Computed values

1. perovskite-phase SrTiO3 with Hf occupying 5 of the Ti sites in 8 formula units, one quasi-random cell, stress-free, space group P1, pseudocubic axes a ≤ b ≤ c, single domain at 0 K and fixed strain: PBEsol (remark: the same calculation in r2SCAN+rVV10 missed its lab check; the cell is polar, so this may be a frozen ferroelectric's response; omits the quantum motion that keeps real SrTiO3 non-polar) mean static permittivity 48.4, static permittivity along a 43.7, static permittivity along b 55.8, static permittivity along c 45.8
2. amorphous indium gallium zinc oxide with an atomic ratio of In:Ga:Zn = 2:1:2, 91 O atoms, defect-free, quenched sample 1: HSE06 on r²SCAN geometries (remark: such values missed their lab check; a learned potential made the glass) mean size of the quadrupole coupling C_Q of ¹⁷O (over all) 3.31 MHz, mean size of the quadrupole coupling C_Q of ¹⁷O (over the 37 bonded to 3 metals) 4.62 MHz, mean size of the quadrupole coupling C_Q of ¹⁷O (over the 54 bonded to 4 metals) 2.41 MHz
3. initially bare Si0.5Ge0.5(100), with buckled dimers (p(2×2)), after adsorbing 9.8 Br per nm², removal of one surface atom as SiBr4(g), 1.23 nm² cell: HSE06//r²SCAN+rVV10 (remark: not checked against measurements; a rebuilt layer, which a real surface needn't reach; an upper bound; one random arrangement of the alloy) removal energy (at the easiest site found, with any ligands taken from the surface) -0.32 eV
4. m-HfO2, Ca substituting for Hf (Ca_Hf), charge -2, no free-carrier scattering, 1e20 defects/cm³, averaged over directions: HSE06 (partly with r²SCAN force constants) + T-matrix and Boltzmann transport (remark: the same calculation in r2SCAN missed its lab check on dopants that give free carriers; the defect's scattering is probably a little low; the host's anharmonic force constants fit less well than usual) lattice thermal conductivity at 200 K 17.7 W/(m K), lattice thermal conductivity at 400 K 8.72 W/(m K), lattice thermal conductivity at 600 K 6.00 W/(m K)
5. amorphous indium gallium zinc oxide with an atomic ratio of In:Ga:Zn = 1:3:6, Zn atom (bonded to 5 O; to 4 O without the defect; 2.38 Å from the defect) at interstitial H (charge -1; as a hydroxyl; nearest metals Zn at 2.4 Å, Zn at 2.4 Å, Zn at 2.6 Å, Ga at 2.7 Å and Ga at 2.8 Å): r2SCAN (remark: such values missed their lab check; a learned potential made the glass; metals trap two of the electrons, and in HSE06 such forms are almost never as stable as charge +1; includes a lasting rearrangement of the glass) quadrupole coupling C_Q of ⁶⁷Zn -10.4 MHz, field-gradient asymmetry η 0.27
6. reaction of the HF2⁻ anion with GeH(SiH3)F–SiH3 (model compound for SiGe) that cleaves the Ge–Si linkage in water, 3 further explicit waters, etchant at 1 mol/L, associative path: ωB97M-V/C-PCM//B3LYP-D4 (remark: this method missed its lab check) Gibbs energy of the reactant complex relative to the separated reactants (25 °C) 22.2 kJ/mol, Gibbs energy of the first transition state relative to the separated reactants (Ge-F forms, 25 °C) 38.2 kJ/mol, Gibbs energy of the first intermediate relative to the separated reactants (adduct, 25 °C) 15.9 kJ/mol, Gibbs energy of the second intermediate relative to the separated reactants (with the bond broken and a new group on the center, 25 °C) 136.5 kJ/mol, Gibbs energy of the third transition state relative to the separated reactants (Ge-F forms and 2 H transfers, 25 °C) 142.6 kJ/mol, Gibbs energy of the product complex relative to the separated reactants (25 °C) -15.9 kJ/mol
7. cubic Ir [Fm-3m, #225], randomly placed interstitial B atoms, 12.0 per 100 lattice sites: LDA on PBEsol geometries density of states at the Fermi level 0.99 states/(eV atom)
8. an O vacancy near the interface of amorphous SiO2 on amorphous InGaZnO4 (model 2), 2.3 Å into the amorphous InGaZnO4 from interface 1, at a site bonded to 1 Ga + 1 In + 1 Zn: HSE06 (remark: one site in one model; one charge is only metastable; the glass itself may hold the carrier; the defect moves or rebonds away from this site; includes a wider rearrangement of the stack; not converged with the cell's size; an unsure charge correction; a lower structure may be missing; this method missed its lab check) transition level above valence band of amorphous InGaZnO4 (+2/0) 3.37 eV, transition level below conduction band of amorphous InGaZnO4 (+2/0) -0.74 eV, transition level above valence band of amorphous SiO2 (+2/0) 4.83 eV, transition level below conduction band of amorphous SiO2 (+2/0) 2.64 eV
9. bare monoclinic WO3(001), ordered monolayer of the phosphonic acid C12H11O3P (R-PO(OH)2 → RPO3H* + H*, R = biphenyl-4-yl, H* on a surface anion): optB88-vdW on rev-vdW-DF2 geometries (remark: this kind of calculation missed its lab check; at one density or more, protons moved, so the layer isn't quite the equation's product) packing density with the lowest energy per molecule (out of 1.84 and 3.69) 3.69 molecules/nm²
10. the gas-phase reaction ZrF4(py) → ZrF4 + pyridine, py: pyridine: CCSD(T)//PBE0-D3(BJ) (remark: not checked against measurements) bond dissociation enthalpy at 298 K 106.6 kJ/mol
11. amorphous In-Ga oxide (In:Ga = 1:5), Ga atom (neighbours O at 1.86, 1.87, 1.87 and 1.88 Å; nearest metal Ga at 3.04 Å; 2.17 Å from the defect) at an O vacancy holding one H (charge 0; as H on metal; the missing O was bonded to 3 Ga; nearest metals Ga at 1.7 Å, Ga at 1.9 Å, Ga at 2.2 Å, In at 3.1 Å and Ga at 3.4 Å): HSE06 on r²SCAN geometries (remark: a learned potential made the glass; this form is never the stable one in HSE06) net s spin on the atom (in its PAW sphere) 0.001 electrons, net p spin on the atom (in its PAW sphere) -0.002 electrons, net d spin on the atom (in its PAW sphere) 0.000 electrons
12. gaseous C6H6, name: benzene: binary-encounter-Bethe (BEB) theory on Hartree-Fock orbitals with an ωB97M-V threshold (remark: not checked against measurements) total electron-impact ionization cross section at 10 eV 0.234 Å², total electron-impact ionization cross section at 12 eV 0.933 Å², total electron-impact ionization cross section at 15 eV 2.12 Å², total electron-impact ionization cross section at 20 eV 4.63 Å², total electron-impact ionization cross section at 30 eV 8.57 Å², total electron-impact ionization cross section at 50 eV 12.0 Å²
13. β-Si3N4(0001) with 6.0 NH2 and 6.0 NH per nm², reaction N-Hf(C5H5)(NMe2)2* + N2H4 → N-Hf(C5H5)(NMe2)(NHNH2)* + HNMe2 (co-reactant's ligand exchange; following N-H* + HfCp(NMe2)3 → N-Hf(C5H5)(NMe2)2* + HNMe2; the grafted Hf is bonded to one NH of the surface), 1.50 nm² cell: ωB97M-V//r²SCAN+rVV10 (remark: not checked against measurements) adsorption energy before reaction (negative if bound) -0.51 eV, reaction energy (from the separated reactants to the separated products) 0.02 eV, reaction energy (from the separated reactants to the separated products, at the best site found) -0.36 eV, reaction energy (from the separated reactants to the adsorbed products, before desorption) -0.06 eV, desorption energy of the gaseous product 0.07 eV
14. gas-phase dissociative ionization e⁻ + AsH2Et → AsH2 + C2H5⁺ + 2 e⁻: ωB97M-V//ωB97X-D3(BJ) (remark: not checked against measurements) thermochemical threshold energy at 0 K 10.54 eV
15. a-InGaZnO (In:Ga:Zn = 3:1:1) with one O atom replaced by N, at an O site originally bonded to Zn at 2.00 Å, Zn at 2.06 Å, In at 2.12 Å, In at 2.21 Å: DD-PBE0 (remark: a learned potential made the glass; not checked against measurements, and a related check on crystals missed; a single hole may be bound too weakly; one site in one model) effective correlation energy U -0.25 eV
16. acetylacetone (enol) adsorbed on Ru(0001), with a quarter layer of O in hcp hollows (2×2), coverage 0.99 per nm², intact: rev-vdW-DF2 shortest bond from adsorbate O to surface Ru 2.18 Å
17. orthorhombic ScRuSi [Pnma, #62], r2SCAN structure, axes b < a < c: LAK ballistic conductance per area (across the (001) plane) 0.544 ×10¹⁵ S/m², ballistic conductance per area (across the (100) plane) 0.392 ×10¹⁵ S/m², ballistic conductance per area (across the (010) plane) 0.654 ×10¹⁵ S/m², ballistic conductance per area (across the (110) plane) 0.592 ×10¹⁵ S/m², ballistic conductance per area (across the (101) plane) 0.483 ×10¹⁵ S/m², ballistic conductance per area (across the (011) plane) 0.648 ×10¹⁵ S/m²
18. bare (110)-oriented tungsten surface, C atom (bonded to H, 2 C and Ru, and to W of the surface; one of 2 alike) of intact adsorbed Ru(EtCp)2, coverage 0.88 per nm²: PBEsol ΔSCF on r²SCAN+rVV10 geometries (remark: its lab check passed, but had no case like this; partly dissociated, with a bond stretched by over 18%) core-level C 1s binding energy (from the Fermi level, calibrated to one measured line) 284.62 eV
19. amorphous Ta2O5 with 4.7 OH per nm², reaction [C6H6N]* + MoCl5 → Cl* + [C6H6N]MoCl4 at a full inhibitor layer of aniline (bound by aniline + OH* → C6H6N* + H2O; 3.9 per nm²), less one molecule per cell,, 1.27 nm² cell, gas at 10 Pa: transition-state theory on r²SCAN+rVV10 (remark: not checked against measurements; an unconfirmed saddle; in the adsorbed product the ligand only bridges to the surface; one patch of a glass that a learned potential made; the adsorbed precursor is ionized, so this holds only at about one per cell; the separated products may be too high; the slab has a lower form; with estimated vibrations) log10 of the net rate per site in s⁻¹, ignoring competing reactions (250 °C) 3.9, log10 of the net rate per site in s⁻¹, ignoring competing reactions (400 °C) 3.2, log10 of the net rate per site in s⁻¹, ignoring competing reactions (550 °C) 2.5
20. amorphous indium gallium zinc oxide with an atomic ratio of In:Ga:Zn = 1:2:1, O atom (bonded to 3 In and 1 Zn; 3.90 Å from the defect) at interstitial H (charge -1; as a hydroxyl; nearest metals In at 2.5 Å, In at 2.6 Å, In at 2.6 Å, Ga at 2.9 Å and In at 3.0 Å): r2SCAN (remark: such values missed their lab check; a learned potential made the glass; it may ionize in a larger cell; metals trap two of the electrons, and in HSE06 such forms are almost never as stable as charge +1; includes a lasting rearrangement of the glass) quadrupole coupling C_Q of ¹⁷O -1.50 MHz, field-gradient asymmetry η 0.70
21. amorphous indium gallium zinc oxide with an atomic ratio of In:Ga:Zn = 1:3:2, Zn atom (bonded to 4 O at 1.94 to 2.12 Å), defect-free, quenched sample 1: r²SCAN with semicore states (remark: such values missed their lab check; a learned potential made the glass) quadrupole coupling C_Q of ⁶⁷Zn 27.9 MHz
22. monoclinic OsGe2 [C2/m, #12], r2SCAN structure, axes b < c < a: r²SCAN+SOC + Boltzmann transport with a constant relaxation time (remark: the same calculation in r2SCAN missed its lab check on Hall coefficients for a constant mean free path; its Fermi surface is small, so slight doping could change this greatly; it has a gap, or nearly one, in some functional, so may be no metal; a component's sign depends on the scattering that is assumed; so anisotropic that a polycrystal's value can lie far from the mean) ordinary weak-field Hall coefficient at 295 K (negative if electron-like) (averaged over directions) 47.7 ×10⁻¹⁰ m³/C
23. hydroxylated α-Al2O3(0001), with 15.3 bridging OH per nm², Al atom (in C3H8AlO2; bonded to 2 O, and to 3 O of the surface) of the adsorbed product of the step O-AlMe(OiPr)* + H2O → O-Al(OH)(OiPr)* + CH4 (earlier: AlMe2(OiPr) monomer binds at O-H and loses Me as CH4), coverage 0.73 per nm²: PBEsol ΔSCF on r²SCAN+rVV10 geometries (remark: its lab check passed, but had no case like this; the product may have lower forms) core-level Al 2p3/2 binding-energy shift (relative to the substrate's own line) 0.26 eV
24. the aqueous cleavage of the Si-C bond of Si(OH)F2-CH2SiH3 (a cluster model of SiC or SiCO) by HF2⁻, 3 further explicit waters, etchant at 1 mol/L, associative path: DLPNO-CCSD(T)/CBS//B3LYP-D4 plus ωB97M-V/SMD solvation (remark: this method missed its lab check) Gibbs energy of the third intermediate relative to the separated reactants (adduct, 25 °C) 10.3 kJ/mol, Gibbs energy of the fourth transition state relative to the separated reactants (Si-C breaks and H transfer, 25 °C) 113.4 kJ/mol, Gibbs energy of the product complex relative to the separated reactants (25 °C) -103.4 kJ/mol